Calculated properties

According to PBE, V_{Sn}^{0} in SnK4Te4 (space group P-43m) (36-atom cell) has a total spin moment ms of the cell of 4 μB and a largest on-site spin moment of 0.329 μB.
According to HSE06, As substituting for S (site 2 of 2) in Cd2SSe (space group P3m1) (25% As) (remark: doubtful) has a total spin moment ms of the cell of 0.000 μB and a largest on-site spin moment of 0.000 μB.
According to PBE+D3, Ga substituting for Si in alpha-cristobalite SiO2 (space group P41212) (25% Ga) has a total spin moment ms of the cell of 1 μB and a largest on-site spin moment of 0.195 μB.
According to PBE, Cu substituting for Mn (site 2 of 2) in ZnMnS2 (space group P3m1) (25% Cu) has a total spin moment ms of the cell of 14.08 μB and a largest on-site spin moment of 4.016 μB.
According to r²SCAN, H_{i}^{0} in zinc telluride (32-atom cell) (remark: doubtful) has a total spin moment ms of the cell of 0.485 μB and a largest on-site spin moment of 0.120 μB.
According to WC, Zn_{Au} in CrAuO2 (space group R-3m) (25% Zn) (remark: doubtful: the moment doesn't fit the electron count, so bands are partly filled on this k-mesh) has a total spin moment ms of the cell of 11.47 μB and a largest on-site spin moment of 2.794 μB.
According to PBEsol, Cd_{Al} in Al2YLaO6 (space group R32) (1 in 8) has a total spin moment ms of the cell of 1 μB and a largest on-site spin moment of 0.119 μB.
At the PBEsol level, S_{Cl} (site 2 of 2) in Ca6As2Cl3Br3 (space group P-4m2) (1 in 6) (remark: doubtful) shows a total spin moment ms of the cell of 0.473 μB and a largest on-site spin moment of 0.061 μB.
According to r2SCANh, a neutral Mg vacancy in CdI2-type MgI2 (space group P-3m1) (27-atom cell) (remark: doubtful) has a total spin moment ms of the cell of 2 μB.
According to HSE06, Sn_{Sb} in a sheet of BiSbTe3 (1 in 4) (remark: doubtful: a missing or small moment may come from starting with too little spin, or none) has a total spin moment ms of the cell of 0.000 μB and a largest on-site spin moment of 0.000 μB.
According to HSEsol, V_{As}^{0} in In4AsSb2P (space group Pm) (32-atom cell) (remark: doubtful: the run may have ended in a false, metastable or unconverged electronic or spin state) has a total spin moment ms of the cell of 0.026 μB and a largest on-site spin moment of 0.003 μB.
According to PBE+D3(BJ), N_{S} (site 1 of 3) in PtSn2S6 (space group P-3m1) (1 in 24) (remark: doubtful) has a total spin moment ms of the cell of 0.996 μB.